{"formula": "MgMnNiRh", "sg": "F-43m", "xc": "DFT (r2SCAN)", "saturation magnetization [T]": 0.98, "spin polarization ratio at the Fermi level [%]": -12}
{"formula": "BaPd₅Sb₂", "sg": "Immm", "xc": "DFT (r2SCAN)", "mean atomic volume [Å³/atom]": 20.9}
{"formula": "TiVI₆", "sg": "P-31m", "xc": "r2SCAN+U+rVV10", "V-projected spin moment magnitude from a calculation with spin-orbit coupling [μB]": 2.51}
{"formula": "MgZrMn₄", "sg": "F-43m", "xc": "DFT (r2SCAN)", "small-sphere absorption in water over the 400–700 nm range [μm²/μm³]": 16, "small-sphere absorption in water over the 700–1350 nm range [μm²/μm³]": 4.5}
{"formula": "CuScSnSe₂S", "sg": "Cmcm", "xc": "DFT (r2SCAN)", "electron effective mass m* [m_0]": 0.71}
{"formula": "LaCu₂Au₄", "sg": "I4/mmm", "xc": "DFT (r2SCAN)", "density of states at the Fermi level [per eV per atom]": 0.57}
{"formula": "SrZrCl₆", "sg": "R-3", "xc": "r2SCAN+rVV10", "mean atomic volume [Å³/atom]": 28.0}
{"formula": "CuCrSbO₆", "sg": "P4₂nm", "xc": "r2SCAN+U shifted to the HSE06 gap", "n(E ⊥ c) at 589 nm": 3.05, "n (E ∥ c, λ = 589 nm)": 3.27}
{"formula": "RhPt₃B₂", "sg": "C2/m", "xc": "DFT (r2SCAN)", "4d-projected local density of states at the Fermi level per eV per rhodium atom": 0.56, "5d-projected local density of states at the Fermi level per eV per platinum atom": 0.32, "2p-projected local density of states at the Fermi level per eV per boron atom": 0.072}
{"formula": "Ti8CuAg3", "sg": "P4/mmm", "xc": "DFT (r2SCAN)", "plasma energy ħω_p [eV]": 3.01, "r.m.s. Fermi speed [×10⁵ m/s]": 3.31, "product of electrical resistivity ρ and carrier mean free path λ [×10⁻¹⁶ Ω m²]": 19.8, "lowest free-carrier plasma energy [eV]": 2.33, "largest intraband plasma frequency [eV]": 3.29, "resistivity–mean free path product along the best axis [×10⁻¹⁶ Ω m²]": 16.6}
{"formula": "Ba₂FePdO₆", "sg": "Fm-3m", "xc": "r2SCAN+U", "formation energy per atom [eV per atom]": -1.90}
{"formula": "RuRh2Pt6", "sg": "C2/m", "xc": "DFT (r2SCAN)", "maximum ρλ over the transport axes [×10⁻¹⁶ Ω m²]": 9.46}
{"formula": "SrAu₆Si₂", "sg": "P4/mmm", "xc": "DFT (r2SCAN)", "formation energy per atom [eV per atom]": -0.33}
{"formula": "NaHIBr", "sg": "Cm", "xc": "r2SCAN+SOC", "Δ_SO [eV]": 0.91, "spin splitting of the valence band [meV]": 21, "valence-band spin-splitting constant [eV Å]": 0.23, "CB spin splitting [meV]": 9, "linear spin-splitting coefficient of the conduction band [eV Å]": 0.07}
{"formula": "TaNbIr₂", "sg": "P4/mmm", "xc": "DFT (r2SCAN)", "plasma energy ħω_p [eV]": 7.60, "r.m.s. Fermi speed [×10⁵ m/s]": 7.04, "product of electrical resistivity ρ and carrier mean free path λ [×10⁻¹⁶ Ω m²]": 6.37, "lowest free-carrier plasma energy [eV]": 7.55, "largest intraband plasma frequency [eV]": 7.69, "resistivity–mean free path product along the best axis [×10⁻¹⁶ Ω m²]": 6.32}
{"formula": "La2Pd6Ge3", "sg": "P-62m", "xc": "DFT (r2SCAN)", "interband imaginary permittivity ε″ at 3 eV": 12, "interband imaginary permittivity ε″ at 5 eV": 6.9}
{"formula": "Pu2Pd2In", "sg": "P4/mbm", "xc": "DFT (r2SCAN)", "unsigned quadrupole coupling constant (QCC) of In [MHz]": 142, "position of the highest-frequency peak in the indium NQR spectrum [MHz]": 23.4}
{"formula": "Cd₄Te₃S", "sg": "Pmn2₁", "xc": "r2SCAN+rVV10", "density-of-states mass of conduction electrons [m_0]": 0.11, "N_c at 300 K [cm^-3]": 9.1e+17, "energy separation between the two lowest conduction bands [eV]": 0.82, "hole mass [m_0]": 0.81, "valence band DOS mass [m_0]": 1.0, "300 K effective density of valence-band states N_V [cm^-3]": 2.6e+19}
{"formula": "YNi₂In₃", "sg": "P6/mmm", "xc": "DFT (r2SCAN)", "maximum ρλ over the transport axes [×10⁻¹⁶ Ω m²]": 12.9}
{"formula": "Ca₂Pd₁₇", "sg": "R-3m", "xc": "DFT (r2SCAN)", "reflectance at a wavelength of 450 nm [%]": 57, "reflectance at a wavelength of 550 nm [%]": 61, "reflectance at a wavelength of 633 nm [%]": 65, "reflectance at a wavelength of 650 nm [%]": 65}
{"formula": "NbPd₆Cu₅", "sg": "Cmmm", "xc": "DFT (r2SCAN)", "niobium electric field gradient (V_zz) [×10²¹ V/m²]": 1.92, "Nb quadrupolar asymmetry parameter η_Q": 0.28, "unsigned quadrupole coupling constant (QCC) of Nb [MHz]": 14.9, "position of the highest-frequency peak in the niobium NQR spectrum [MHz]": 2.46}
{"formula": "Sr2Pt2Cu", "sg": "Immm", "xc": "DFT (r2SCAN)", "second-order elastic constant C11 [GPa]": 133, "second-order elastic constant C12 [GPa]": 70.1, "second-order elastic constant C13 [GPa]": 40.9, "second-order elastic constant C22 [GPa]": 143, "second-order elastic constant C23 [GPa]": 44.3, "second-order elastic constant C33 [GPa]": 118}
{"formula": "Nb₄MnRu₅", "sg": "C2/m", "xc": "DFT (r2SCAN)", "mean atomic spin moment of manganese including its induced spin density [μB]": 2.74}
{"formula": "Na₂TlTiBr₆", "sg": "P1", "xc": "r2SCAN+U+rVV10", "mean atomic volume [Å³/atom]": 30.3}